| Formula | System | Theory | Computed largest spacing between adjacent energy levels near the Fermi level [eV] | Computed HOMO-LUMO gap [eV] | net spin magnetic moment per cell [Bohr magnetons] | Largest on-site spin moment [Bohr magnetons] |
|---|---|---|---|---|---|---|
| alpha-BeCl2 | Te on the Cl site, 5% Te | HSE06@PBE | 3.862 | 1.934 | 1 | 0.374 |